H-transfer step from adsorbed CHOH to the Ir(111) surface, CHOH* → HCO* + H* by harmonic transition-state theory on rev-vdW-DF2 (remark: this method missed its lab check on barriers) → log10 of the forward rate coefficient in s⁻¹ at 200 °C 10.2, log10 of the forward rate coefficient in s⁻¹ at 300 °C 10.6, log10 of the forward rate coefficient in s⁻¹ at 400 °C 11.0, lg(k$_{rev}$/s⁻¹) at 300 °C, site-normalised, unit coverages 7.6
the reaction Ta(N(CH3)2)3N* + H* → Ta(N(CH3)2)2N* + HN(CH3)2* on N-terminated ε-TaN(10-11) by harmonic transition-state theory on optB88-vdW//rev-vdW-DF2 (remark: the same calculation in rev-vdW-DF2 missed its lab check on barriers; a lower path, on which other bonds change too, may exist) → log10(k$_f$/s⁻¹) at 200 °C, per site at unit coverages -10.7, log10(k$_f$/s⁻¹) at 300 °C, per site at unit coverages -6.5, log10(k$_f$/s⁻¹) at 400 °C, per site at unit coverages -3.5, lg(k$_{rev}$/s⁻¹) at 300 °C, site-normalised, unit coverages -6.2
CH$_2$NC + O → CHNC + OH reaction with all species adsorbed on Ru(0001) by harmonic transition-state theory on optB88-vdW//rev-vdW-DF2 (remark: the same calculation in rev-vdW-DF2 missed its lab check on barriers) → log10(k$_f$/s⁻¹) at 200 °C, per site at unit coverages -4.1, log10(k$_f$/s⁻¹) at 300 °C, per site at unit coverages -1.2, log10(k$_f$/s⁻¹) at 400 °C, per site at unit coverages 0.9, lg(k$_{rev}$/s⁻¹) at 300 °C, site-normalised, unit coverages 4.5
reaction TiCp(NH)Cl2* → TiCpCl2* + NH* on N/Ti-terminated TiN(100) by harmonic transition-state theory on optB88-vdW//rev-vdW-DF2 (remark: the same calculation in rev-vdW-DF2 missed its lab check on barriers; a lower path, on which other bonds change too, may exist; a much lower path may exist) → log10 of the forward rate coefficient in s⁻¹ at 200 °C -9.5, log10 of the forward rate coefficient in s⁻¹ at 300 °C -5.8, log10 of the forward rate coefficient in s⁻¹ at 400 °C -3.3, lg(k$_{rev}$/s⁻¹) at 300 °C, site-normalised, unit coverages -0.4
the reaction Al(CH3)3Cl* + NiCl* → Al(CH3)2Cl* + Ni(CH3)Cl* on Al/Ni-terminated NiAl(110) by harmonic transition-state theory on RPBE//rev-vdW-DF2 (remark: the path may rise further; only an estimate, as no saddle converged) → log10(k$_f$/s⁻¹) at 200 °C, per site at unit coverages 8.0, log10(k$_f$/s⁻¹) at 300 °C, per site at unit coverages 8.9, log10(k$_f$/s⁻¹) at 400 °C, per site at unit coverages 9.6, lg(k$_{rev}$/s⁻¹) at 300 °C, site-normalised, unit coverages 2.8
cleavage of adsorbed C$_2$H$_2$ into 2 surface-bound CH fragments on the silicon-terminated (011) surface of PtSi (unit cell with b < a < c) by harmonic transition-state theory on optB88-vdW//rev-vdW-DF2 (remark: the same calculation in rev-vdW-DF2 missed its lab check on barriers; the surface itself rearranges) → log10 of the forward rate coefficient in s⁻¹ at 200 °C -16.2, log10 of the forward rate coefficient in s⁻¹ at 300 °C -11.1, log10 of the forward rate coefficient in s⁻¹ at 400 °C -7.6, lg(k$_{rev}$/s⁻¹) at 300 °C, site-normalised, unit coverages 4.9, common logarithm of the reaction probability per molecule striking the surface from the gas at 300 °C -8.8
the reaction Al(C2H5)3Cl* → Al(C2H5)2Cl* + C2H5* on Al/Co-terminated CoAl(110) by harmonic transition-state theory on r²SCAN+rVV10//rev-vdW-DF2 (remark: the same calculation in rev-vdW-DF2 missed its lab check on barriers; close to its periodic image, so may depend on the cell's size; the barrier may be too low, as DFT didn't follow the whole path; the slab's lower magnetic state isn't used) → log10 of the forward rate coefficient in s⁻¹ at 200 °C 12.1, log10 of the forward rate coefficient in s⁻¹ at 300 °C 12.3, log10 of the forward rate coefficient in s⁻¹ at 400 °C 12.4, lg(k$_{rev}$/s⁻¹) at 300 °C, site-normalised, unit coverages 4.8
reaction AlH(Cp)* → Al(Cp)* + H* on Al-terminated Al3Ta(110) by harmonic transition-state theory on RPBE//rev-vdW-DF2 (remark: the saddle is mainly another motion than the bond's breaking) → log10 of the forward rate coefficient in s⁻¹ at 200 °C 6.8, log10 of the forward rate coefficient in s⁻¹ at 300 °C 8.0, log10 of the forward rate coefficient in s⁻¹ at 400 °C 8.8
CH$_3$CH$_2$C(O)CHCHC + O → CH$_3$CHC(O)CHCHC + OH reaction with all species adsorbed on Rh(211) by harmonic transition-state theory on r²SCAN+rVV10//rev-vdW-DF2 (remark: the same calculation in rev-vdW-DF2 missed its lab check on barriers; the slab's lower magnetic state isn't used) → log10(k$_f$/s⁻¹) at 200 °C, per site at unit coverages 3.0, log10(k$_f$/s⁻¹) at 300 °C, per site at unit coverages 4.8, log10(k$_f$/s⁻¹) at 400 °C, per site at unit coverages 6.1, lg(k$_{rev}$/s⁻¹) at 300 °C, site-normalised, unit coverages 0.1
HCOOH(ads) → COOH(ads) + H(ads) on Mo(110) at a Br precoverage of 5.3 nm⁻², lateral cell area: 1.12 nm² by harmonic transition-state theory on optB88-vdW//rev-vdW-DF2 (remark: the same calculation in rev-vdW-DF2 missed its lab check on clean surfaces' barriers; the layer rearranges into a higher form than its reference, and a lower one may exist; the barrier may be too high, as the path starts above the reactants' lowest state) → log10 of the forward rate coefficient in s⁻¹ at 200 °C 10.0, log10 of the forward rate coefficient in s⁻¹ at 300 °C 10.7, log10 of the forward rate coefficient in s⁻¹ at 400 °C 11.1, lg(k$_{rev}$/s⁻¹) at 300 °C, site-normalised, unit coverages 4.6
elementary step CH$_3$CH$_2$CH$_2$* + * → CH$_3$CH$_2$CH* + H* on θ-CuAl$_2$(001) with Al termination by harmonic transition-state theory on r²SCAN+rVV10//rev-vdW-DF2 (remark: the same calculation in rev-vdW-DF2 missed its lab check on barriers) → log10 of the forward rate coefficient in s⁻¹ at 200 °C -0.5, log10 of the forward rate coefficient in s⁻¹ at 300 °C 1.8, log10 of the forward rate coefficient in s⁻¹ at 400 °C 3.4, lg(k$_{rev}$/s⁻¹) at 300 °C, site-normalised, unit coverages 0.4
CH$_3$CHCH$_2$ + O → CH$_2$CHCH$_2$ + OH reaction with all species adsorbed on Cu(111) by harmonic transition-state theory on optB88-vdW//rev-vdW-DF2 (remark: the same calculation in rev-vdW-DF2 missed its lab check on barriers; a lower minimum lies just before the saddle) → log10(k$_f$/s⁻¹) at 200 °C, per site at unit coverages 8.8, log10(k$_f$/s⁻¹) at 300 °C, per site at unit coverages 9.4, log10(k$_f$/s⁻¹) at 400 °C, per site at unit coverages 9.9
CHCHCC(ads) → C$_2$H$_2$(ads) + C2(ads) on mixed-terminated (Al/Ir) IrAl(110) by harmonic transition-state theory on optB88-vdW//rev-vdW-DF2 (remark: the same calculation in rev-vdW-DF2 missed its lab check on barriers) → log10 of the forward rate coefficient in s⁻¹ at 200 °C -1.5, log10 of the forward rate coefficient in s⁻¹ at 300 °C 1.0, log10 of the forward rate coefficient in s⁻¹ at 400 °C 2.8, lg(k$_{rev}$/s⁻¹) at 300 °C, site-normalised, unit coverages -0.4
reaction Al(N(CH3)2)2(Cp)* → Al(N(CH3)2)2* + (Cp)* on Al-terminated Al3Ti(110) by harmonic transition-state theory on rev-vdW-DF2 (remark: this method missed its lab check on barriers; the barrier may be too low, as DFT didn't follow the whole path) → log10 of the forward rate coefficient in s⁻¹ at 200 °C 7.8, log10 of the forward rate coefficient in s⁻¹ at 300 °C 8.7, log10 of the forward rate coefficient in s⁻¹ at 400 °C 9.3, lg(k$_{rev}$/s⁻¹) at 300 °C, site-normalised, unit coverages 5.1, common logarithm of the reaction probability per molecule striking the surface from the gas at 300 °C 0.0
surface step Al(acac)I2(ads) → Al(acac)I(ads) + I(ads) on Al$_3$Sc(111) (Al/Sc termination), acac: acetylacetonate by harmonic transition-state theory on r²SCAN+rVV10//rev-vdW-DF2 (remark: the same calculation in rev-vdW-DF2 missed its lab check on barriers) → log10 of the forward rate coefficient in s⁻¹ at 200 °C 10.7, log10 of the forward rate coefficient in s⁻¹ at 300 °C 11.0, log10 of the forward rate coefficient in s⁻¹ at 400 °C 11.2, lg(k$_{rev}$/s⁻¹) at 300 °C, site-normalised, unit coverages 9.9, common logarithm of the reaction probability per molecule striking the surface from the gas at 300 °C 0.0
the reaction SiCl2OCH(CH2N(CH3)2)(CH3)* → SiClOCH(CH2N(CH3)2)(CH3)* + Cl* on Ni/Si-terminated NiSi(010) (axes b < a < c) by harmonic transition-state theory on RPBE//rev-vdW-DF2 (remark: the surface itself rearranges) → log10 of the forward rate coefficient in s⁻¹ at 200 °C 8.1, log10 of the forward rate coefficient in s⁻¹ at 300 °C 9.0, log10 of the forward rate coefficient in s⁻¹ at 400 °C 9.7, lg(k$_{rev}$/s⁻¹) at 300 °C, site-normalised, unit coverages 10.0
TiSi(210) surface reaction CH$_2$CHCHC* → CHCHCHC* + H* (Si-terminated slab, cell edges b < c < a) by harmonic transition-state theory on r²SCAN+rVV10//rev-vdW-DF2 (remark: the same calculation in rev-vdW-DF2 missed its lab check on barriers) → log10 of the forward rate coefficient in s⁻¹ at 200 °C 6.1, log10 of the forward rate coefficient in s⁻¹ at 300 °C 7.2, log10 of the forward rate coefficient in s⁻¹ at 400 °C 8.1, lg(k$_{rev}$/s⁻¹) at 300 °C, site-normalised, unit coverages 3.1
I loss from cyclic CH(SiI$_2$)CHCHCHCH* to cyclic CH(SiI)CHCHCHCH* and adsorbed I on Si-terminated CoSi$_2$(111) by harmonic transition-state theory on rev-vdW-DF2 (remark: this method missed its lab check on barriers; the saddle has no imaginary mode on a rigid slab) → log10 of the forward rate coefficient in s⁻¹ at 200 °C 12.3, log10 of the forward rate coefficient in s⁻¹ at 300 °C 12.4, log10 of the forward rate coefficient in s⁻¹ at 400 °C 12.5, lg(k$_{rev}$/s⁻¹) at 300 °C, site-normalised, unit coverages 8.6
HCN_ads → CN_ads + H_ads on silicon-terminated NiSi$_2$(111) by harmonic transition-state theory on r²SCAN+rVV10//rev-vdW-DF2 (remark: the same calculation in rev-vdW-DF2 missed its lab check on barriers) → log10 of the forward rate coefficient in s⁻¹ at 200 °C 7.0, log10 of the forward rate coefficient in s⁻¹ at 300 °C 8.2, log10 of the forward rate coefficient in s⁻¹ at 400 °C 9.1, lg(k$_{rev}$/s⁻¹) at 300 °C, site-normalised, unit coverages 3.7, common logarithm of the reaction probability per molecule striking the surface from the gas at 300 °C -1.3
NH* + O* → OH* + N* on Mo$_3$Si (110), Si-terminated surface by harmonic transition-state theory on r²SCAN+rVV10//rev-vdW-DF2 (remark: the same calculation in rev-vdW-DF2 missed its lab check on barriers) → log10(k$_f$/s⁻¹) at 200 °C, per site at unit coverages 6.4, log10(k$_f$/s⁻¹) at 300 °C, per site at unit coverages 7.9, log10(k$_f$/s⁻¹) at 400 °C, per site at unit coverages 8.6, lg(k$_{rev}$/s⁻¹) at 300 °C, site-normalised, unit coverages 13.0
surface reaction WO$_2$Cl$_2$* + Si* → WO$_2$Cl* + SiCl* on the Si-terminated (112) surface of tetragonal WSi$_2$ by harmonic transition-state theory on optB88-vdW//rev-vdW-DF2 (remark: the same calculation in rev-vdW-DF2 missed its lab check on barriers; the surface itself rearranges) → log10(k$_f$/s⁻¹) at 200 °C, per site at unit coverages 4.7, log10(k$_f$/s⁻¹) at 300 °C, per site at unit coverages 6.2, log10(k$_f$/s⁻¹) at 400 °C, per site at unit coverages 7.2, lg(k$_{rev}$/s⁻¹) at 300 °C, site-normalised, unit coverages 3.9
the reaction SiBrCl2* → SiCl2* + Br* on Si/Ti-terminated C54-TiSi2(131) (axes a < b < c) by harmonic transition-state theory on RPBE//rev-vdW-DF2 → log10 of the forward rate coefficient in s⁻¹ at 200 °C 12.2, log10 of the forward rate coefficient in s⁻¹ at 300 °C 12.3, log10 of the forward rate coefficient in s⁻¹ at 400 °C 12.3, lg(k$_{rev}$/s⁻¹) at 300 °C, site-normalised, unit coverages 2.8
Me-amd* + SiI$_2$* formation from SiI$_2$N(C(CH$_3$)(NCH$_3$))(CH$_3$)* on (100)-oriented, Co/Si-terminated CoSi, Me-amd: N,N'-dimethylacetamidinate by harmonic transition-state theory on r²SCAN+rVV10//rev-vdW-DF2 (remark: the same calculation in rev-vdW-DF2 missed its lab check on barriers; the slab's lower magnetic state isn't used; further bonds break past the saddle) → log10 of the forward rate coefficient in s⁻¹ at 200 °C 11.7, log10 of the forward rate coefficient in s⁻¹ at 300 °C 12.0, log10 of the forward rate coefficient in s⁻¹ at 400 °C 12.2, lg(k$_{rev}$/s⁻¹) at 300 °C, site-normalised, unit coverages 3.4
reaction Rh(acac)* → Rh(CH3C(O)CHC(CH2)O)* + H* on Si-terminated MnP-type RhSi(011) (axes b < a < c), acac: acetylacetonate by harmonic transition-state theory on r²SCAN+rVV10//rev-vdW-DF2 (remark: the same calculation in rev-vdW-DF2 missed its lab check on barriers; the barrier may be too low, as DFT didn't follow the whole path) → log10 of the forward rate coefficient in s⁻¹ at 200 °C 8.1, log10 of the forward rate coefficient in s⁻¹ at 300 °C 9.0, log10 of the forward rate coefficient in s⁻¹ at 400 °C 9.7, lg(k$_{rev}$/s⁻¹) at 300 °C, site-normalised, unit coverages 13.1